Task: estimate the RPBE//rev-vdW-DF2 result for the reaction Cu(dmap)2* → Cu(CH3N(CH3)CH2CH(CH2)O)(dmap)* + H* on Al-terminated θ-CuAl2(001) (dmap: 1-dimethylamino-2-propoxide) (remark: a bond is so stretched that an adsorbate may be little more than its pieces).
Answer: intrinsic activation energy of the surface step, from the adsorbed reactant 1.78 eV

Q: What does r2SCAN+rVV10//rev-vdW-DF2 give for NH3* → NH2* + H* on ethylbenzene-precovered Ru(10-15) (1.8 molecules/nm²) (1.69 nm² cell, PhEt: ethylbenzene) (remark: the same calculation in rev-vdW-DF2 missed its lab check on clean surfaces' barriers)?
A: The intrinsic activation energy of the surface step, from the adsorbed reactant is 1.08 eV and the reverse barrier height, E_b,rev, from products at infinite separation on the surface is 1.94 eV.

Q: What does r2SCAN+rVV10//rev-vdW-DF2 give for the reaction Ti(N(CH3)2)3(Cp)* → Ti(N(CH3)2)3* + (Cp)* on Si-terminated C54-TiSi2(111) precovered with 4.4 I per nm² (1.82 nm² cell) (remark: the same calculation in rev-vdW-DF2 missed its lab check on clean surfaces' barriers; the layer rearranges into a higher form than its reference, and a lower one may exist; only an estimate, as no saddle converged)?
A: The intrinsic activation energy of the surface step, from the adsorbed reactant is 1.65 eV and the transition-state level on the energy profile, with the gas-phase reactant as zero is 1.05 eV.

Q: What does optB88-vdW//rev-vdW-DF2 give for N2H4(ads) → 2 NH2(ads) on Rh(111) with 11.9 preadsorbed F atoms per nm² (surface cell area 1.01 nm²) (remark: the same calculation in rev-vdW-DF2 missed its lab check on clean surfaces' barriers)?
A: The intrinsic activation energy of the surface step, from the adsorbed reactant is 2.18 eV and the transition-state energy relative to that on the clean surface, both referenced to the gas phase is 0.12 eV.

Q: What does optB88-vdW//rev-vdW-DF2 give for the MoSi2(110) surface step COH(a) → CO(a) + H(a) (tetragonal phase, Mo/Si-terminated) (remark: the same calculation in rev-vdW-DF2 missed its lab check)?
A: The intrinsic activation energy of the surface step, from the adsorbed reactant is 0.96 eV.

Q: What does optB88-vdW//rev-vdW-DF2 give for RhCl(CO)2* scission to Rh(CO)2* + Cl* on Si-terminated RhSi (011) (MnP structure type, axis convention b < a < c) precovered by 12.6 H nm⁻² (surface cell area 1.58 nm²) (remark: the same calculation in rev-vdW-DF2 missed its lab check on clean surfaces' barriers; the layer rearranges into a higher form than its reference, and a lower one may exist; it may split as it lands)?
A: The intrinsic activation energy of the surface step, from the adsorbed reactant is 0.34 eV.

Q: What does r2SCAN+rVV10//rev-vdW-DF2 give for the reaction CH2C(CH)CH2* → CH2C(C)CH2* + H* on Al-terminated NiAl(100) (remark: the same calculation in rev-vdW-DF2 missed its lab check; an H atom lies under the surface at this top, so a lower path may exist; a much lower path may exist)?
A: The intrinsic activation energy of the surface step, from the adsorbed reactant is 1.87 eV.

Q: What does r2SCAN+rVV10//rev-vdW-DF2 give for the reaction Mo(CH2CHCH2)Cp(CO)2* → Mo(CH2CCH2)Cp(CO)2* + H* on Mo(321) precovered with 10.8 H per nm² (surface cell area 1.67 nm²) (remark: the same calculation in rev-vdW-DF2 missed its lab check on clean surfaces' barriers; an adsorbate's ring lies on the surface, and has nearly left its metal; the barrier may be too low, as DFT didn't follow the whole path)?
A: The intrinsic activation energy of the surface step, from the adsorbed reactant is 0.25 eV.

Task: estimate the RPBE//rev-vdW-DF2 result for HCO(a) → CH(a) + O(a) on Si-terminated Mo3Si(110) predosed to a coverage of 11.1 C atoms/nm² (surface cell area 1.35 nm²) (remark: the surface itself rearranges; the layer rearranges into a lower form than its reference; the layer has a lower arrangement that the search missed; counts from the reactant's rearranged layer; may include a further rebuilding of the surface).
Answer: intrinsic activation energy of the surface step, from the adsorbed reactant 0.95 eV

Q: What does rev-vdW-DF2 give for the surface reaction SiCl4* → SiCl3* + Cl* over IrSi(011), Si-terminated, axes b < a < c, with a preadsorbed Ir density of 19.1 per nm² (surface cell area 1.57 nm²) (remark: this method missed its lab check on clean surfaces' barriers; the surface itself rearranges)?
A: The intrinsic activation energy of the surface step, from the adsorbed reactant is 0.24 eV.

Q: What does RPBE//rev-vdW-DF2 give for the elementary step Pt(CH3)2(CO)2* + * → Pt(CH2)(CH3)(CO)2* + H* on Pt(111)?
A: The intrinsic activation energy of the surface step, from the adsorbed reactant is 1.19 eV and the transition-state level on the energy profile, with the gas-phase reactant as zero is 0.09 eV.

Task: estimate the rev-vdW-DF2 result for CH2C(C)CH(ads) → CH2CC(ads) + CH(ads) on η2-phase CuAl(001), Al/Cu-terminated, Miller indices referred to axes b < c < a (remark: this method missed its lab check).
Answer: intrinsic activation energy of the surface step, from the adsorbed reactant 1.43 eV

Q: What does RPBE//rev-vdW-DF2 give for the reaction cyclo[CCCH2CH2CCCH2CH2]* → cyclo[CCCH2CH2CCCH2CH]* + H* on Ir(100)?
A: The intrinsic activation energy of the surface step, from the adsorbed reactant is 0.88 eV.

Q: What does RPBE//rev-vdW-DF2 give for the splitting of CH2NH2* into CH2* and NH2* on the scandium/silicon-terminated (010) face of ScSi (c the shortest axis, b the longest)?
A: The intrinsic activation energy of the surface step, from the adsorbed reactant is 1.19 eV.

Q: What does rev-vdW-DF2 give for the reaction Sc(Me-amd)Cp2* → Sc(CH3NC(CH3)NCH2)Cp2* + H* on Al/Sc-terminated Al3Sc(111) precovered with 3.4 C2H5 per nm² (2.03 nm² cell, Me-amd: N,N'-dimethylacetamidinate) (remark: this method missed its lab check on clean surfaces' barriers)?
A: The intrinsic activation energy of the surface step, from the adsorbed reactant is 1.32 eV and the transition-state level on the energy profile, with the gas-phase reactant as zero is 0.50 eV.

Task: estimate the optB88-vdW//rev-vdW-DF2 result for SiHCl3(a) → SiCl3(a) + H(a) on Si-terminated TaSi2(10-12) predosed to a coverage of 17.7 Ta atoms/nm² (surface cell area 1.53 nm²) (remark: the same calculation in rev-vdW-DF2 missed its lab check on clean surfaces' barriers; an adsorbed state may be short-lived; it may split as it lands; the layer has a lower arrangement that the search missed; the surface itself rearranges; the path may rise further; only an estimate, as no saddle converged).
Answer: intrinsic activation energy of the surface step, from the adsorbed reactant 0.31 eV